Computed values

We ran rev-vdW-DF2 on AlCl2 adsorbed on Rh(111) precovered with 9.9 AlCl per nm² (1.01 nm² cell) (remark: this method missed its lab check on clean surfaces; an adsorbed state may be short-lived; it binds differently on the clean surface) and found that its change in adsorption energy from the clean surface (positive if weaker) is 1.52 eV. We ran LAK on r2SCAN geometries on an O atom (bonded to 2 In and 2 Ga; 3.58 Å from the defect) at an O vacancy (charge +2; the missing O was bonded to 2 In and 2 Ga; nearest metals Ga at 2.1 Å, In at 2.3 Å, Ga at 2.4 Å, In at 2.7 Å and Ga at 3.3 Å) in amorphous indium gallium zinc oxide with an atomic ratio of In:Ga:Zn = 2:3:1 (remark: such values missed their lab check; a learned potential made the glass) and found that its quadrupole coupling C_Q of ¹⁷O is 1.77 MHz. When an ordered monolayer of the phosphonic acid C10H6F17O3P (R-PO(OH)2 → RPO3H* + ½ H2, R = 1H,1H,2H,2H-perfluorodecyl) on clean RuAl(110) surface (packing density 2.66 molecules/nm², 1 per supercell) is calculated with rev-vdW-DF2 (remark: this kind of calculation missed its lab check; r2SCAN+rVV10's magnetism here may be an artefact; such changes were mostly too negative), the change in work function on coating is -0.71 eV. When BCl$_3$ on the clean TiO$_2$-terminated tetragonal SrTiO$_3$(001) surface (intact molecule, surface coverage 0.83 nm^-2) is calculated with ωB97M-V//r2SCAN+rVV10 (remark: not checked against measurements; the real surface's reconstruction is left out), the adsorption energy (negative if bound) is -2.74 eV. We ran r2SCAN on r2SCAN+rVV10 geometries on a surface Ga atom (bonded to 3 N, and to Co of the adsorbate; 0.1 Å above the adsorbate-free surface's top heavy atom) beside intact adsorbed CoCp(CO)2 on clean GaN(10$\bar{1}$0) (θ = 1.01 nm⁻²) and found that its Bader charge of Ga (ground state) is 1.38 e and its Bader charge of Ga (with the core hole, counting its charge) is 1.51 e. When a polar o-phase (Pca21) HfO$_2$ (101) film with 8 layers of metal ions and vacuum on both sides (polar axis: c, adsorbed H$_2$O: 5 per face, cell area: 36 Å²) is calculated with r2SCAN on r2SCAN+rVV10 geometries (remark: not checked against measurements; includes the effect of the field from its faces' net charge), the energy relative to the bulk monoclinic (P21/c) phase and free H2O at 0 K is -112.5 meV per cation. When Mn_2/β-Si$_3$N$_4$(10$\bar{1}$0) with surface NH$_2$ and NH densities of 4.5 and 4.5 nm⁻², respectively (lowest-energy geometry found, no chemical reaction with the support) is calculated with r2SCAN+rVV10 (remark: this method missed its lab check), the binding energy per atom against isolated adatoms (positive if bound) is 0.34 eV, the energy to detach one atom as an isolated adatom is 0.69 eV and the binding energy per atom against free atoms (positive if bound) is 1.00 eV. When the complex formed by titanium on the aluminum site and silicon on the aluminum site in aluminum nitride (AlN) (charge 0, spin 1, about C1 symmetry, nucleus: Ti with 4 N at 2.06 to 2.18 Å, part of the defect and with the most spin) is calculated with PBEsol on HSE06 geometries (remark: transition-metal guests' couplings missed their lab check; the orbital term is left out, and may be large), the axial ⁴⁷Ti hyperfine coupling b (A∥ = a + 2b) is -3.75 MHz. When the reaction Si-H* + B(OiPr)3 → Si-B(OiPr)2* + iPrOH (ligand exchange on a hydrogen-ended surface) on Si(100)-(2×1) with a monolayer of hydrogen (one H on every dimerized Si) (cell area 1.18 nm²) is calculated with HSE06-D3(BJ)//r2SCAN+rVV10 (remark: not checked against measurements), the adsorption energy before reaction (negative if bound) is -0.69 eV, the reaction energy (from the separated reactants to the separated products) is 0.87 eV, the reaction energy (from the separated reactants to the separated products, at the best site found) is 0.81 eV, the reaction energy (from the separated reactants to the adsorbed products, before desorption) is 0.64 eV and the desorption energy of the gaseous product is 0.24 eV. We ran r2SCAN on an N vacancy with added H near the interface of Si$_3$N$_4$ on the polar faces of Al$_{0.25}$Ga$_{0.75}$N (amorphous Si$_3$N$_4$ on Al$_{0.25}$Ga$_{0.75}$N(0001) (metal polarity), interface 1, 1.2 Å into the Si$_3$N$_4$) (remark: one site in one model; the passivant doesn't stay bonded at the defect; its depth differs with its charge; this method missed its lab check) and found that its N-H bond length (charge state +2) is 1.031 Å, its harmonic N-H stretch wavenumber (charge state +2) is 3146 cm-1, its anharmonic N-H stretch wavenumber (charge state +2) is 2884 cm-1, its harmonic N-D stretch wavenumber (charge state +2) is 2298 cm-1 and its anharmonic N-D stretch wavenumber (charge state +2) is 2160 cm-1. We ran r2SCAN+rVV10 on the band of the umbrella of CH3 bonded to N (mixed with the antisymmetric deformation of CH3 bonded to Mo and Si; 2 modes per cell) at the reacting site after the step SiMe3(NMe2) → SiMe3* + NMe2* on pristine Mo(110) slab (1.1 nm² surface cell) (remark: such values missed their lab check in r2SCAN+rVV10; the product may have lower forms) and found that its harmonic wavenumber of the band's lowest mode is 1419 cm-1 and its harmonic wavenumber of the band's highest mode is 1445 cm-1. When the vapor-phase ligand metathesis of TaH$_3$F$_2$ with AlH$_3$ giving TaH$_4$F and AlH$_2$F is calculated with collision-limit rate theory on ωB97M-V//ωB97X-D3(BJ) (remark: not checked against measurements; no saddle was found, and the real rate may be far lower; the pair may be trapped as a complex), the log10 of an upper bound on the rate constant in cm³ molecule⁻¹ s⁻¹ (100 °C, high-pressure limit) is -13.9, the log10 of an upper bound on the rate constant in cm³ molecule⁻¹ s⁻¹ (200 °C, high-pressure limit) is -12.6, the log10 of an upper bound on the rate constant in cm³ molecule⁻¹ s⁻¹ (300 °C, high-pressure limit) is -11.8 and the log10 of an upper bound on the rate constant in cm³ molecule⁻¹ s⁻¹ (400 °C, high-pressure limit) is -11.2. When a Ga atom (bonded to 5 O; 3.86 Å from the defect) at interstitial H (charge -1; as H on metal; nearest metals Ga at 1.6 Å, Ga at 2.3 Å, Ga at 2.6 Å, Ga at 3.0 Å and Ga at 3.2 Å) in amorphous GaZnO_x (Ga/Zn = 5/1) is calculated with r2SCAN (remark: not checked against measurements; a learned potential made the glass; usually not the lowest form at this charge; without the cell's charged background, about 0.2 eV higher per unit of positive charge; with the core hole its sign may differ), the initial-state Ga 1s binding-energy shift (relative to its element's mean in the defect-free film) is -0.23 eV and the initial-state Ga 1s binding-energy shift (relative to the same atom without the defect) is -0.20 eV. We ran r2SCAN+rVV10//rev-vdW-DF2 on an adlayer of iPr-amd on Al-terminated NiAl(100) (1.49 nm² cell, iPr-amd: N,N'-diisopropylacetamidinate) (remark: not checked against measurements) and found that its mean formation energy per adsorbate (0.7 per nm², against CH4(g), NH3(g) and H2(g)) is 4.70 eV, its mean formation energy per adsorbate (1.3 per nm², against CH4(g), NH3(g) and H2(g)) is 4.72 eV and its mean formation energy per adsorbate (2.0 per nm², against CH4(g), NH3(g) and H2(g)) is 5.05 eV. When Sb in place of Si at the coincidence-lattice heterointerface of C54 TiSi$_2$(001) and a graphene bilayer (1 solute/0.59 nm², 1:4 surface cells, twisted by 0.1°, graphene strained by -2.8% and -3.4% in plane, shortest axis a and longest c) is calculated with r2SCAN+rVV10 (remark: not checked against measurements; an idealized interface, with no sites tried inside the graphene; the fracture surfaces are metastable), the free-surface segregation energy from a substitutional site in bulk TiSi2 (negative if bound) (solute on the TiSi2 fracture surface) is -1.59 eV. When an O atom (neighbours In at 2.11 Å (which has 5 O), In at 2.14 Å (5 O), In at 2.25 Å (5 O), In at 2.55 Å (5 O); 2.35 Å from the defect) at an O vacancy (charge +2; the missing O was bonded to 3 In; nearest metals In at 2.2 Å, In at 2.3 Å, In at 2.4 Å, Ga at 3.6 Å and Ga at 3.8 Å) in amorphous InGaO_x (In/Ga = 3/1) (convolved with a 1 eV broadening function, energies calibrated on the observed peak of ZnO) is calculated with LAK with a full core hole on r2SCAN geometries (remark: not checked against measurements; a learned potential made the glass; includes a lasting rearrangement of the glass), the peak cross-section of the O K-edge absorption (1st of 2 peaks) is 1.41 Mb and the peak cross-section of the O K-edge absorption (2nd of 2 peaks) is 0.44 Mb.